Computed values

Rh(CH₂CHCH₂)₃* dissociation to Rh(CH₂CHCH₂)₂* + CH₂CHCH₂* on CH₂CHCH₂-precovered Rh(111) (3.2 CH₂CHCH₂ nm⁻²), 1.57 nm² of surface per periodic cell by harmonic transition-state theory on optB88-vdW//rev-vdW-DF2 (remark: the same calculation in rev-vdW-DF2 missed its lab check on clean surfaces' barriers; only an estimate, as no saddle converged; may be too fast, as any rise to the separated fragments isn't counted) → 200 °C forward rate constant, log10(k/s⁻¹) 1.1, 300 °C forward rate constant, log10(k/s⁻¹) 3.1, 400 °C forward rate constant, log10(k/s⁻¹) 4.5, log10(sr) at 300 °C, with sr the reactive sticking coefficient without blocking by the layer -9.3
alpha-alumina, As-for-Al substitution, total spin moment of 0 μB in the 0 charge state and 1 μB in the -1 charge state by HISS (remark: this method missed its lab check) → acceptor ionization energy (0/-) 6.57 eV, Ec − ε(0/-) 2.88 eV
4H-silicon carbide, pair made of a vanadium-for-Si substitution and a H interstitial defect, 4H polytype, charge -1, nearly C3v symmetry, local vibrational mode: the 3rd highest of 3 by RPBE at r2SCAN's lattice → harmonic frequency ω 1190 cm-1
a single Hf adatom on Pt(111) by transition-state theory on r2SCAN+rVV10 (remark: this method missed its lab check on barriers; the program warned about an electronic state) → per-path rate constant for hopping in the lowest-barrier direction at 25 °C 1.4e+09 s⁻¹, per-path rate constant for hopping in the lowest-barrier direction at 100 °C 6.4e+09 s⁻¹, per-path rate constant for hopping in the lowest-barrier direction at 250 °C 3.5e+10 s⁻¹, per-path rate constant for hopping in the lowest-barrier direction at 400 °C 8.8e+10 s⁻¹
amorphous In-Ga-Zn-O (In:Ga:Zn = 3:2:1), In atom (neighbours O at 2.05, 2.11, 2.13, 2.13 and 2.64 Å; nearest metal In at 3.21 Å; 2.4 Å from the defect) at an O vacancy (charge +2; the missing O was bonded to 2 In, 1 Ga and 1 Zn; nearest metals In at 2.4 Å, In at 2.5 Å, Ga at 2.6 Å, Zn at 2.9 Å and Zn at 3.0 Å) by HSE06 on r2SCAN geometries (remark: such values missed their lab check, which had only other elements; a learned potential made the glass) → QCC C_Q for In-115 -272 MHz, EFG tensor asymmetry 0.43
bare amorphous InGaZnO4, reaction N2H4 → NHNH2* + H* (dissociative adsorption), 1.16 nm² cell by HSE06-D3(BJ)//r2SCAN+rVV10 (remark: not checked against measurements; one patch of a glass that a learned potential made) → E(pre-reaction complex) − E(surface) − E(gas-phase reactant) -2.07 eV, relative energy of the product (non-interacting reactants taken as zero) -1.22 eV, reaction energy from the separated reactants to the product, at the best site found -1.92 eV
heavily doped GaSb (F-43m) with 3.12% substitution of Sb by Te ([Te] = 5.5×10²⁰ cm⁻³), periodic neutral dopants, pristine r2SCAN+rVV10 cell by DFT (r2SCAN) (remark: not checked against measurements; rough, as the carriers share unlike valleys) → theoretical change in Eg due only to the lattice strain from the dopants -0.049 eV
gas-phase ion-pair formation e⁻ + RhCp(CO)(thf) → RhCp(thf)⁻ (as loosely held pieces) + CO⁺ + e⁻, thf: tetrahydrofuran by B2GP-PLYP-D3(BJ)//ωB97X-D3(BJ) (remark: not checked against measurements; a ground state's spin is unsure) → thermochemical onset at 0 K 16.53 eV
single Sc-for-Al substitution in the surface plane of IrAl(110) with mixed Al/Ir termination by RPBE on rescaled rev-vdW-DF2 geometries (remark: the same calculation in rev-vdW-DF2 missed its lab check on pure metals) → Sc_Al defect formation energy with chemical potentials from solid Sc and solid Al -0.49 eV, energy of segregation from the corresponding site 4.4 Å deep to this site (negative if favorable) -0.56 eV
zinc blende boron nitride, B self-interstitial, total spin moment of 1 μB in the 0 charge state and 0 μB in the -1 charge state by DD-r2SCAN → offset ΔQ of the potential energy curve minima for charge states 0 and -1 0.43 amu^½ Å, peak atomic displacement for the 0/-1 charge-state pair 0.05 Å
O-vacancy defect near the HfO₂(100) (orthorhombic)/SiO₂ (amorphous) interface, 1.8 Å into orthorhombic HfO₂ from interface 1, site bonded to 3 Hf by hybrid DFT (HSE06) (remark: one site in one model; this method missed its lab check) → A_iso(177Hf) of the atom with the highest spin population, q = +1 167.4 MHz
amorphous In-Ga-Zn-O (In:Ga:Zn = 10:1:1), 6 Ga atoms, quenched sample no. 5, free of defects by DFT (r2SCAN) (remark: not checked against measurements; a learned potential made the glass) → rms deviation of per-atom initial-state Ga 1s shifts from their mean 0.19 eV, minimum initial-state Ga 1s binding energy shift relative to the mean -0.32 eV, most positive initial-state Ga 1s chemical shift from the average binding energy of these gallium atoms 0.32 eV
amorphous indium-zinc oxide (1:2 In:Zn), O atom (bonded to 2 In and 2 Zn; 3.60 Å from the defect) at interstitial H (charge +1; as a hydroxyl; nearest metals Zn at 2.3 Å, Zn at 2.5 Å, In at 2.7 Å, In at 2.7 Å and In at 2.7 Å) by LAK on r2SCAN geometries (remark: such values missed their lab check; a learned potential made the glass) → NQCC C_Q for ¹⁷O -3.41 MHz
hydrogen adatom on Si-terminated MoSi₂(112) (tetragonal) bearing 1.8 preadsorbed C₆H₆ groups per square nanometre, 1.65 nm² of surface per periodic cell by RPBE//rev-vdW-DF2 (remark: the same calculation in rev-vdW-DF2 missed its lab check on clean surfaces; an adsorbed state may be short-lived; the clean surface's cell may differ in width) → weakening of adsorption relative to the clean surface (positive if weaker) 0.19 eV
amorphous gallium-zinc oxide (2:1 Ga:Zn), O atom (bonded to 3 Ga; 3.33 Å from the defect) at an O vacancy (charge +2; the missing O was bonded to 2 Ga and 1 Zn; nearest metals Ga at 1.9 Å, Ga at 2.1 Å, Zn at 2.5 Å, Ga at 3.4 Å and Ga at 3.5 Å) by LAK on r2SCAN geometries (remark: such values missed their lab check; a learned potential made the glass) → NQCC C_Q for ¹⁷O 4.36 MHz
amorphous In-Ga-Zn-O (In:Ga:Zn = 1:4:1), O atom (bonded to 2 In, 1 Ga and 1 Zn; 2.46 Å from the defect) at interstitial H (charge +1; as a hydroxyl; nearest metals Zn at 2.4 Å, In at 2.7 Å, In at 2.8 Å, Zn at 2.9 Å and Ga at 3.2 Å) by HSE06 on r2SCAN geometries (remark: such values missed their lab check; a learned potential made the glass) → NQCC C_Q for ¹⁷O -2.84 MHz
Pd_ad on free-standing ML GaS by hybrid DFT (HSE06) (remark: not checked against measurements) → binding energy of the free neutral atom to the sheet (positive if bound) 1.51 eV
ordered Sc₀.₁₂₅Al₀.₈₇₅N [Cm], Cd-for-Al substitution, ordered alloy, Wyckoff position 2a, coordinated by 4 N at an average distance of 1.91 Å, chemical potentials referenced to the elemental phases by hybrid DFT (HSE06) (remark: not checked against measurements) → ΔHf (EF = E_VBM + Eg/2) 4.46 eV, stable charge state q at midgap EF -1 e, charge-state 0 formation energy (EF at the VB maximum) 6.22 eV, charge-state -1 formation energy (EF at the VB maximum) 7.14 eV
WS₂ monolayer on a polar single-layer α-In₂Se₃ substrate, √7×√7 on 2×2 cells, rotated by 19°, the polar layer strained to fit, the polar layer's dipole towards WS2, which lies on its fourfold side by r2SCAN+rVV10 (remark: not checked against measurements) → interlayer binding energy per unit area 14.02 meV/Å², interlayer spacing d (between the facing atomic planes) 3.400 Å, V(top vacuum) − V(bottom vacuum) 1.272 V, 2D electron density gained by WS₂ from the polar layer -0.19 ×10¹² cm⁻²
V_O + F near the interface of a-Hf₀.₅Zr₀.₅O₂ on a-SiO₂, 0.3 Å into the a-Hf₀.₅Zr₀.₅O₂ from interface 1 by HISS (remark: one site in one model; a metastable level in HSE06; the same calculation in HSE06 missed its lab check) → +1/0 trap level above the valence band edge of amorphous Hf₀.₅Zr₀.₅O₂ 5.28 eV
bare hex-La₂O₃(0001), ordered monolayer of the phosphonic acid C12H27O3P (R-PO(OH)2 → RPO3H* + H*, R = dodecyl, H* on a surface anion), 2-molecule cell, 3.74 molecules/nm² by optB88-vdW on rev-vdW-DF2 geometries (remark: this kind of calculation missed its lab check; such changes were mostly too negative; protons moved, so the layer isn't quite the equation's product; includes a rearrangement of the surface) → WF shift vs. uncoated substrate (flat-band vacuum-level step) -0.21 eV
Mo3Si [Pm-3n], interstitial Br, most stable site, Br next to 1 Si and 3 Mo, host Si displaced off the lattice sites, Br taken from Br2 gas by DFT (r2SCAN) (remark: not checked against measurements; the small cell strains the interstitial, raising its energy) → heat of solution without zero-point correction 10.08 eV, dissolution energy including zero-point vibrational energy 10.12 eV
a-SiO₂ (4.1 OH/nm²), band of the rock of CH3 bonded to Si (the highest in wavenumber of 3 such; 2 modes per cell) at the reacting site after the step O-H* + SiMe3(NEt2) → O-SiMe2(NEt2)* + CH4, cell covering 1.5 square nanometres by r2SCAN+rVV10 (remark: not checked against measurements; one small patch, and a learned potential made the glass; the product may have lower forms) → integrated IR absorption intensity per cell, polarised along the surface normal 28 km/mol
bare monoclinic ZrO2(-111), C atom (bonded to 3 H and C; one of 4 alike) of intact adsorbed SiH3(NiPr2), coverage 0.75 per nm² by r2SCAN+rVV10 → C–H bond length 1.09 Å, bond length d(C-C) 1.53 Å, vertical offset Δz from the highest non-H atom of the pre-adsorption surface 3.7 Å